Computed values

1. Y$_{5}$Ti$_{3}$N$_{8}$ [R$\bar{3}$m, no. 166], C2/m order with 50% unlike pairs: HSE03 calculated band gap 0.00 eV
2. PtSbSe [Pmn2$_{1}$, no. 31]: HSEsol calculated band gap 0.00 eV
3. RuNi$_{5}$Cu$_{2}$ [P$\bar{6}$m2, no. 187], at 2.5 GPa: r²SCAN calculated band gap 0.00 eV
4. ScAl$_{2}$P$_{6}$ [P6/mmm, no. 191]: r²SCAN calculated band gap 0.00 eV
5. Ca$_{2}$PdIr$_{3}$Ge$_{2}$P$_{2}$ [C2, no. 5]: HSE06 calculated band gap 0.00 eV
6. Ga$_{6}$AlPSb$_{6}$ [Imm2, no. 44], -3% biaxial strain in the (001) plane: B3LYP+SOC calculated band gap 1.08 eV
7. CaRh$_{3}$Sn$_{2}$ [P6/mmm, no. 191], on the lattice of CaRh3Ge2: MS1 calculated band gap 0.00 eV
8. lanthanum yttrium oxide [R$\bar{3}$, no. 148], at 6 GPa: DD-r2SCANH calculated band gap 6.37 eV
9. Hf$_{3}$SnSe$_{8}$ [R$\bar{3}$m, no. 166]: LDA calculated band gap 0.00 eV
10. Pb$_{4}$SSe$_{2}$Te [Imma, no. 74], Imma order with 46% unlike pairs: HSE06 calculated band gap 0.59 eV
11. silicon carbide [P3m1, no. 156], +2% uniaxial strain along [1-100]: r²SCAN calculated band gap 1.98 eV [measured: unstrained SiC (6H, P63mc): band gap = 3.0 eV (300 K)]
12. CeOF [P63/mmc]: PBEsol calculated band gap 0.00 eV
13. triiron boride [Pnma, no. 62], +1% biaxial strain in the (010) plane: PBEsol+DMFT calculated band gap 0.00 eV
14. C$_{4}$H$_{8}$N$_{2}$Te$_{4}$ [C2/m, no. 12]: HSE06+D3(BJ) calculated band gap 0.00 eV
15. Ga$_{3}$Al$_{3}$Sb$_{2}$PAs$_{3}$ [Cm, no. 8]: HSE06 calculated band gap 1.52 eV
16. SrSc$_{2}$HfO$_{6}$ [P4/mmm, no. 123]: GW (G₀W₀@PBEsol) calculated band gap 2.73 eV
17. dolomite-type MgCdC$_{2}$O$_{6}$: LAK calculated band gap 4.54 eV
18. BeHgGe$_{2}$P$_{4}$ [Fmm2, no. 42]: HSE06 calculated band gap 0.94 eV
19. Lu$_{3}$O [R$\bar{3}$c, no. 167]: sX-LDA calculated band gap 0.00 eV
20. fergusonite lutetium tantalate [C2/c, no. 15], +2% biaxial strain in the (100) plane: B1WC calculated band gap 5.53 eV
21. ZnAl$_{2}$SnN$_{4}$ [Pm, no. 6], Pm order with 62% unlike pairs: HSE06 calculated band gap 1.58 eV
22. Ag2CoNiAl4 [P4mm], on the lattice of Ru2CoNiAl4: PBEsol+SOC calculated band gap 0.00 eV
23. CaInSn [P6$_{3}$/mmc, no. 194], at 1.5 GPa: r²SCAN calculated band gap 0.00 eV
24. K3MnCl5 [I4/mcm]: PBEsol+DMFT calculated band gap 5.36 eV
25. MgLaIrGe$_{2}$ [I$\bar{4}$m2, no. 119]: TPSS calculated band gap 0.00 eV
26. LaAu$_{2}$SbAs [P4/nmm, no. 129]: r²SCAN calculated band gap 0.00 eV
27. CsKSb$_{3}$ [Fmmm, no. 69]: PBE0 (remark: doubtful) calculated band gap 0.87 eV
28. Li$_{2}$MgCdBi$_{2}$ [P$\bar{4}$m2, no. 115]: HSE06 calculated band gap 0.32 eV
29. Ca$_{3}$Ag$_{4}$In$_{2}$ [C2/m, no. 12]: PBEsol calculated band gap 0.00 eV
30. MgCd$_{2}$HgTe$_{4}$ [P3m1, no. 156], P3m1 order with 20% unlike pairs: DSH calculated band gap 1.24 eV
31. Ge$_{2}$SeTe [Pmn2$_{1}$, no. 31]: GW (G₀W₀@HSE06) calculated band gap 0.79 eV
32. C22H32O4 [P-1]: r2SCAN+D3(BJ) calculated band gap 3.15 eV